DFT results

compound & symmetry & system & theory & remark & result & lab value \\
\hline
Mg2 Pt4 Si3 Ta1 & P-4m2 & - & HSE06 & - & ΔE$_f$ -0.72 eV atom⁻¹ & - \\
Co1 Sc1 Si2 Ta1 & C2/m & biaxial ε$_∥$ = +2%, (010) plane & MACE-MPA-0 (machine-learned potential) & - & E$_{strained}$ − E$_{unstrained}$ 10.44 meV atom⁻¹; average of the two in-plane principal stresses (tension taken as positive) 5.510 GPa & - \\
B1 Cl5 Ge1 H3 N1 Si1 & P2$_1$/m & external pressure of 2 GPa & rVV10 & - & electron band mass 1.92 m_0 & - \\
As1 Cl6 Cs1 & F-43m & using the CsVCl$_6$ cell parameters & LDA & - & calculated band-gap energy 0.00 eV & - \\
Cr2 I1 Li1 O6 & R3 & - & PBEsol & - & atomic volume 10.6 Å3/atom & - \\
FeCo3Cd4 & P4/mmm & - & r²SCAN & doubtful: it includes the strain energy of another functional's geometry & ΔE$_f$ 0.32 eV atom⁻¹ & - \\
LaLiCdAs2 & P3m1 & +1.5% biaxial strain in the (0001) plane & PBEsol & - & directional harmonic mean hole mass ⟨1/m$_h$*⟩⁻¹ 0.231 m_0; E$_{strained}$ − E$_{unstrained}$ 3.623 meV atom⁻¹; average of the two in-plane principal stresses (tension taken as positive) 1.674 GPa & - \\
As1 I6 In1 Li2 & R-3 & - & PBEsol & - & lowest optical-branch frequency at the BZ center (negative for an imaginary mode) 42.59 cm-1 & - \\
Cd1 Cu4 S4 Se4 Si2 Zn1 & P1 & - & r²SCAN & - & directional harmonic mean hole mass ⟨1/m$_h$*⟩⁻¹ 0.480 m_0 & - \\
tetragonal CHN & - & external pressure of 2 GPa & rVV10 & - & atomic volume 10.7 Å3/atom & - \\
211 MAX phase V$_2$AlC & - & - & HSE06 & - & calculated band-gap energy 0.00 eV & band gap 0 eV (MAX phase, a metal, no gap) \\
Au1 Cu2 In2 Ni3 & Amm2 & - & r²SCAN & - & atomic volume 14.0 Å3/atom & - \\
Ag1 Pd2 Sn6 & C2/m & - & SCAN+rVV10 & - & electronic DOS in a window of about ±0.2 eV centered on the Fermi energy 0.363 states/eV per atom & - \\
Cd1 Pd7 & Fm-3m & biaxial ε$_∥$ = +2.4%, (110) plane & vdW-DF3-opt1 & - & electronic DOS in a window of about ±0.2 eV centered on the Fermi energy 1.455 states/eV per atom; E$_{strained}$ − E$_{unstrained}$ 13.30 meV atom⁻¹; average of the two in-plane principal stresses (tension taken as positive) 6.138 GPa & - \\
Al1 Ti4 W5 & P4/mmm & - & EAM (force field) & doubtful: it relaxed to a cell whose proportions differ from the given one's by over 8% & atomic volume 16.6 Å3/atom & - \\
Sc3IrZn2 & I4/mmm & I4/mmm order with 56% unlike pairs & r²SCAN & - & atomic volume 17.7 Å3/atom & - \\
Ga1 Li1 Pd1 Zr1 & P-43m & using the LiZrPdAl cell parameters & PBEsol & - & electronic DOS in a window of about ±0.4 eV centered on the Fermi energy 0.287 states/eV per atom & - \\
10H-ZnS & P6$_3$mc & under +2.25% shear between [11-20] and [1-100] & r²SCAN & - & E$_{strained}$ − E$_{unstrained}$ 1.042 meV atom⁻¹; σ$_{shear}$ 0.773 GPa & - \\
Ge1 Si1 & P-6m2 & under biaxial strain of +1.5% in the (10-10) plane, other dimensions fixed & PBEsol & - & lowest optical-branch frequency at the BZ center (negative for an imaginary mode) 61.58 cm-1 & - \\
TiNb2Si2C5 & P3m1 & - & r²SCAN & - & calculated band-gap energy 0.00 eV & - \\
Cs2Ag2ZrSe4 & C222 & - & PBEsol & - & Debye temperature (elastic) 172.2 K & - \\
Cu1 In1 S1 Te1 & R3m & - & WC & - & electronic DOS in a window of about ±0.2 eV centered on the Fermi energy 0.286 states/eV per atom & - \\
TaIr3Al2 & P63/mmc & - & SOGGA11 & - & atomic volume 15.2 Å3/atom & - \\
Cd1 Pb5 Se6 & C2/m & - & PBEsol & - & ΔE$_f$ -0.52 eV atom⁻¹ & - \\